{"formula": "intermetallic Co6Pd2FeNi", "sg": "Amm2", "xc": "DFT-r2SCAN", "remark": "doubtful: it includes the strain energy of another functional's geometry", "excess enthalpy over a mechanical mixture of Cmcm Co3PdNi and Cmcm Co3PdFe [meV atom⁻¹]": 2.425}